Calculated properties

first activated complex formed when an aqueous HF2⁻ ion breaks the silicon–germanium bond of the SiGe model compound SiH2(GeH3)-GeH3, 2 further explicit waters, etchant at 1 mol/L, associative path; at this point: Si-F forms
functional: B3LYP-D4/C-PCM
Si-Ge distance (bond to the leaving group): 2.389 Å
magnitude of the imaginary frequency: 91 cm-1
Si-F distance (forming bond): 2.099 Å
angle between the forming bond and the bond to the leaving group: 88 degrees

one adsorbed Co atom on an Mo(211) substrate
functional: transition-state theory on r2SCAN+rVV10
remark: this method missed its lab check on barriers; functionals disagree on its spin; the slab's magnetism may be an artefact
rate per path of hopping in the easiest direction (25 °C): 470000 s⁻¹
rate per path of hopping in the easiest direction (100 °C): 1e+07 s⁻¹
rate per path of hopping in the easiest direction (250 °C): 3.5e+08 s⁻¹
rate per path of hopping in the easiest direction (400 °C): 2.5e+09 s⁻¹

gas-phase dissociative electron attachment e⁻ + SeH(OSiMe3) → SeH + OSiMe3⁻
functional: r2SCAN-D4//ωB97X-D3(BJ)
remark: not checked against measurements
thermochemical threshold energy at 0 K: -0.26 eV

amorphous In-Zn-O with In:Zn = 1:1, O atom (bonded to 2 In and 2 Zn; 3.25 Å from the defect) at interstitial H (charge -1; as a hydroxyl; nearest metals In at 2.5 Å, In at 2.5 Å, In at 2.7 Å, Zn at 2.8 Å and In at 2.9 Å)
functional: DFT (r2SCAN)
remark: not checked against measurements; a learned potential made the glass; it may ionize in a larger cell; metals trap two of the electrons, and in HSE06 such forms are almost never as stable as charge +1; without the cell's charged background, about 0.2 eV higher per unit of positive charge; with the core hole its sign may differ
initial-state O 1s binding-energy shift (relative to its element's mean in the defect-free film): 0.35 eV
initial-state O 1s binding-energy shift (relative to the same atom without the defect): 0.07 eV

aluminum nitride (AlN), Zr replacing Al adjacent to C replacing N, S = 1/2 center, net charge +1, symmetry ~C3v
functional: hybrid DFT (HSE06)
net spin on all the Al atoms: 0.03 electrons
net spin on all the C atoms: 0.65 electrons
net spin on all the N atoms: 0.18 electrons
net spin on all the Zr atoms: 0.14 electrons

bare Rh(111), band of the Rh-O stretch of O bonded to Mo and Rh (2 modes per cell) at the reacting site before the step MoO2Cl* → MoO2* + Cl* (earlier: MoO2Cl2 dissociates at its bond to Cl), 1.0 nm² cell
functional: r2SCAN+rVV10
mean length of the stretching bonds: 2.104 Å
Cartesian force constant between the bond's two atoms (along the bond): 5.0 eV/Å²

bare (111)-oriented aluminum surface, ordered monolayer of the sulfonic acid C4H10O3S (R-SO3H → RSO3* + ½ H2, R = butyl), 1-molecule cell, 3.63 molecules/nm²
functional: BEEF-vdW on rev-vdW-DF2 geometries
remark: not checked against measurements
work function of the uncoated surface: 4.29 eV

wurtzite BeO in P63mc, interstitial Ag
functional: G0W0 from r2SCAN + r2SCAN relaxation energies
remark: a lower state may be missing; the guest may have taken a host atom's site; less sure for a partly filled d or f shell; the carriers may be the host's own; the host's gap may be too narrow; not converged with the cell's size; not checked against measurements
transition level above valence band (+1/0): 7.45 eV
transition level above valence band (0/-1): 8.01 eV

Ni substituting for Al at the metastable form of the coincidence interface of RuAl(110) with O-terminated α-quartz SiO2(0001), interfacial solute density of one atom per 1.26 nm², 10:6 surface cells in coincidence at 0°, SiO2 side strained by 1.1% and -1%
functional: RPBE
remark: not checked against measurements; an idealized interface, with no sites tried inside the SiO2; the partner has distorted; the clean interface may be only metastable; the host has moments that may be an artifact; the interface was relaxed in a higher electronic state
segregation energy from a substitutional site in bulk RuAl (negative if bound) (most stable site): -0.30 eV

amorphous Ga-Zn-O with Ga:Zn = 5:1, O atom (bonded to 3 Ga and 1 Zn; to 2 Ga and 2 Zn without the defect; 3.39 Å from the defect) at interstitial H (charge +1; as a hydroxyl; nearest metals Ga at 2.4 Å, Ga at 2.4 Å, Ga at 2.5 Å, Ga at 2.9 Å and Zn at 3.1 Å)
functional: DFT (r2SCAN)
remark: not checked against measurements; a learned potential made the glass; without the cell's charged background, about 0.2 eV higher per unit of positive charge; with the core hole its sign may differ
initial-state O 1s binding-energy shift (relative to its element's mean in the defect-free film): 0.45 eV
initial-state O 1s binding-energy shift (relative to the same atom without the defect): 0.91 eV

gas-phase ligand-exchange reaction WH3(O)Cl + AlH3 → WH4(O) + AlH2Cl
functional: collision-limit rate theory on PW6B95-D3(BJ)//ωB97X-D3(BJ)
remark: not checked against measurements; no saddle was found, and the real rate may be far lower; the pair may be trapped as a complex
log10 of an upper bound on the rate constant in cm³ molecule⁻¹ s⁻¹ (100 °C, high-pressure limit): -13.3
log10 of an upper bound on the rate constant in cm³ molecule⁻¹ s⁻¹ (200 °C, high-pressure limit): -12.2
log10 of an upper bound on the rate constant in cm³ molecule⁻¹ s⁻¹ (300 °C, high-pressure limit): -11.6
log10 of an upper bound on the rate constant in cm³ molecule⁻¹ s⁻¹ (400 °C, high-pressure limit): -11.1

aqueous conversion of [Ba(C2O4)(OH)(H2O)6]⁻ (distorted dodecahedral, singlet, ligand bound by 1 carboxyl O) to [Ba(C2O4)(OH)(H2O)4]⁻ (capped trigonal prismatic, singlet, ligand bound by 2 carboxyl O), balanced by liquid water; ligand, in any protonation state: oxalate
functional: ωB97M-V/SMD//B3LYP-D4 with no outer waters
remark: not checked against measurements
standard Gibbs energy change at 25 °C: -12.0 kJ/mol